DFT results

With scalar-relativistic CCSD(T), we obtain for an isolated neutral C–Ni atom pair (lowest electronic state found, classical scattering, repulsive part of the potential, vs. center-of-mass energy) (remark: not checked against measurements) a σm at 100 eV of 1.78 Å², a σm at 300 eV of 1.06 Å², a σm at 1000 eV of 0.507 Å² and a σm at 3000 eV of 0.209 Å².
Calculations on an isolated neutral Cd–Pt atom pair (lowest electronic state found, classical scattering, repulsive part of the potential, vs. center-of-mass energy) with scalar-relativistic r2SCAN (remark: not checked against measurements) yield a σm at 100 eV of 5.55 Å², a σm at 300 eV of 3.65 Å², a σm at 1000 eV of 2.11 Å² and a σm at 3000 eV of 1.19 Å².